First-principles data

## CoCuAl2 in Fm-3m
RPA@r2SCAN results
energy of formation: -0.3 eV per atom